compound; space group; case; theory; remark; surface formation energy [J/m²]
V8GaC4; C2/m; (100) surface; r2SCAN+rVV10; -; 2.99
BeF2 (001) surface; #12; -; r2SCAN+rVV10; -; 0.43
Th3CO4; R-3m; (10-17) surface; r²SCAN; -; 1.12
BeMg15O16 (10-11) surface; #160; -; r²SCAN; -; 1.75
Bi2CaO4 (110) surface; #135; -; r²SCAN; -; 0.41
CuS2O7; C2/c; (110) surface; r2SCAN+U+rVV10; -; 0.23
Sr2Y3Pd9P7; P-6; (21-31) surface; r2SCAN+rVV10; -; 1.32
GeIr2RuSiTi2 (22-3) surface; #9; -; r²SCAN; may be polar; 2.16
Au4Cu2Pd3Sn (11-23) surface; #166; -; r2SCAN+rVV10; -; 1.56
Ti2Be3Ga; P63/mmc; (11-22) surface; r²SCAN; -; 2.26
Li3Se4Ta (100) surface; #215; -; r2SCAN+rVV10; may be polar; 0.53
HfO12Pb2PtSn2 (010) surface; #13; -; r²SCAN; -; 1.16
L12 HfAl3; Pm-3m; (221) surface; r²SCAN; -; 1.41
Ca2O6VW (001) surface; #14; -; r2SCAN+U; -; 1.42
Ba3O10RuSn2Sr (010) surface; #65; -; r²SCAN; -; 0.63
AsKLa2Se2 (01-11) surface; #164; -; r2SCAN+rVV10; -; 0.71
NiPd4 (312) surface; #87; -; r²SCAN; -; 1.77
CaNi4B; P6/mmm; (0001) surface, no spin; r²SCAN; -; 1.91
NaSrSbO4; P21/c; (100) surface; r²SCAN; -; 0.86
IrV7 (105) surface; #139; -; r²SCAN; -; 3.21
Cl2InTl (221) surface; #198; -; r2SCAN+rVV10; -; 0.29
Li8Ca; I4/mmm; (110) surface; r²SCAN; -; 0.44
Sb2Ti (211) surface; #140; -; r2SCAN+rVV10; -; 1.18
Pd5Rh (01-12) surface; #164; -; r²SCAN; -; 1.60
Al17H3P18 (010) surface; #8; -; r²SCAN; -; 0.85
InTe2; P-3m1; (01-11) surface; rev-vdW-DF2; -; 0.36
AlTe3 (0001) surface; #164; -; r2SCAN+D4; -; 0.10
BaBi4KPtRh3 (100) surface; #2; -; r2SCAN+rVV10; -; 0.80
CNTaTi (10-13) surface; #186; -; r²SCAN; -; 2.71
NiRuSc2 (111) surface; #225; -; r²SCAN; -; 1.93
wurtz-stannite CdLi2S4Sn (010) surface; -; -; r²SCAN; -; 0.24
Ti2SiC; P63/mmc; (10-12) surface; r²SCAN; -; 2.41